First-principles data

Ti2AgAl3 [Cmmm, #65], under biaxial strain of +1.5% in the (010) plane / HSE12 / lowest zone-center optical phonon frequency (negative if imaginary) 112.0 cm⁻¹
BaIr2Ni [R-3m, #166] / MACE-MPA-0 (machine-learned potential) / lowest zone-center optical phonon frequency (negative if imaginary) -28.09 cm⁻¹
CsRbLiInH6 [P3m1, #156], under biaxial strain of -0.8% in the (0001) plane / DFT-PBEsol / lowest zone-center optical phonon frequency (negative if imaginary) 46.34 cm⁻¹ / relative permittivity ε_r (electronic contribution, averaged over directions) 3.813 / isotropically averaged refractive index n(λ → ∞) 1.953 / refractive index difference n_e − n_o 0.080
TiAgB [Cmcm, #63] / DFT-r2SCAN / lowest zone-center optical phonon frequency (negative if imaginary) 143.7 cm⁻¹
Hf3ZrSn2 [P-4m2], -0.5% biaxial strain in the (001) plane / DFT-r2SCAN / lowest zone-center optical phonon frequency (negative if imaginary) 62.33 cm⁻¹
SrBi2S4 [Cmcm] / DFT-PBEsol / lowest zone-center optical phonon frequency (negative if imaginary) -49.05 cm⁻¹
chalcopyrite lithium indium disulfide / DFT-PBEsol / lowest zone-center optical phonon frequency (negative if imaginary) 82.63 cm⁻¹ / relative permittivity ε_r (electronic contribution, averaged over directions) 5.133 / isotropically averaged refractive index n(λ → ∞) 2.266 / refractive index difference n_e − n_o 0.069 [experiment: LiInS2 (Pna21): refractive index = 2.2344 (single crystal, at 650 nm, greatest principal value, as-grown)]
BeHgMnSe3 [Imm2, #44] / PET-OMat-S (machine-learned potential) (remark: not the ground state) / lowest zone-center optical phonon frequency (negative if imaginary) 31.39 cm⁻¹